Calculations on MgPtGe (F-43m) with r²SCAN yield a DOS at the Fermi level (SOC included) of 0.43 per eV per atom.

Calculations on Zn$_{4}$Pd$_{4}$La$_{3}$ (Immm) with r²SCAN yield a 5d-projected electron count per La site in the occupied bands of 2.3, a normalized first moment of the occupied La 5d projected density of states about E$_{F}$ of -2.47 eV, a 4f-projected electron count per La site in the occupied bands of 0.2, a normalized first moment of the occupied La 4f projected density of states about E$_{F}$ of -1.96 eV, a 4d-projected electron count per Pd site in the occupied bands of 9.4 and a normalized first moment of the occupied Pd 4d projected density of states about E$_{F}$ of -3.31 eV.

Calculations on Ta2NbGa (P4/mmm) with r²SCAN yield a N_5d(E$_{F}$) of Ta in states/(eV·Ta atom) of 0.55, a N_4d(E$_{F}$) of Nb in states/(eV·Nb atom) of 0.32, a N_4s(E$_{F}$) of Ga in states/(eV·Ga atom) of 0.003 and a N_4p(E$_{F}$) of Ga in states/(eV·Ga atom) of 0.052.

With r²SCAN, we obtain for Ga$_{10}$IrLa$_{2}$ (I4/mmm) a σ$_{abs}$/V for a small spherical nanoparticle in water at λ = 400–700 nm of 12 μm²/μm³ and a σ$_{abs}$/V for a small spherical nanoparticle in water at λ = 700–1350 nm of 4.4 μm²/μm³.

With r²SCAN+rVV10, we obtain for InBeCsI$_{4}$ (P2$_{1}$/m) a mean atoms-in-molecules (AIM) basin volume for Cs of 40.4 Å^3, a mean atoms-in-molecules (AIM) basin volume for Be of 2.6 Å^3, a mean atoms-in-molecules (AIM) basin volume for In of 31.1 Å^3 and a mean atoms-in-molecules (AIM) basin volume for I of 49.7 Å^3.

With r²SCAN+rVV10, we obtain for UTl$_{5}$Te$_{5}$ (P$\bar{1}$) an energy above hull (E$_{hull}$) of 101 meV/atom, an atomization energy per atom of 3.18 eV per atom, a density ρ of 7.74 g/cm^3 and an E$_{form}$ (SOC) of -0.391 eV per atom.

With r²SCAN, we obtain for Pt$_{2}$NiFe$_{5}$ (Pbam) a modulus of the Fe atomic spin moment with SO coupling of 3.10 μB, a modulus of the Ni atomic spin moment with SO coupling of 0.81 μB, a modulus of the Pt atomic spin moment with SO coupling of 0.38 μB and a total spin moment (SOC included) of 16.35 μB per formula unit.

With r²SCAN+U, we obtain for RuMnZnO$_{6}$ (P4$_{2}$nm) a mean atoms-in-molecules (AIM) basin volume for Zn of 8.0 Å^3, a mean atoms-in-molecules (AIM) basin volume for Mn of 6.7 Å^3, a mean atoms-in-molecules (AIM) basin volume for Ru of 9.4 Å^3 and a mean atoms-in-molecules (AIM) basin volume for O of 11.1 Å^3.

Calculations on Sr$_{3}$P$_{2}$ (P$\bar{3}$m1) with r²SCAN+rVV10 yield an elastic tensor component C$_{11}$ of 76.6 GPa, an elastic tensor component C$_{12}$ of 35.4 GPa, an elastic tensor component C$_{13}$ of 33.9 GPa, an elastic tensor component C$_{33}$ of 29.7 GPa, an elastic tensor component C$_{44}$ of 33.9 GPa and an elastic tensor component C$_{14}$ of -10.1 GPa.

Calculations on InFeLa$_{3}$S$_{7}$ (P6$_{3}$) with r²SCAN shifted to the HSE06 gap yield a long-wavelength limit of the optical refractive index n$_{∞}$ of 2.36, an electronic dielectric constant of 5.59, a refractive index at 589 nm of 2.45, a long-wavelength Δn of 0.021, a birefringence value (Δn) at λ = 589 nm of 0.034 and a V$_{d}$ of 20.

With r²SCAN, we obtain for Sr2YOsO6 (P21/c) a mean net atomic charge of Sr from Bader analysis of 1.62 e, a mean net atomic charge of Y from Bader analysis of 2.19 e, a mean net atomic charge of Os from Bader analysis of 2.35 e and a mean net atomic charge of O from Bader analysis of -1.30 e.

Calculations on C$_{10}$H$_{8}$Br$_{2}$CdCl$_{2}$N$_{2}$ (P2$_{1}$/c) with r²SCAN+rVV10 yield an energy spacing of the two uppermost valence bands of 0.00 eV.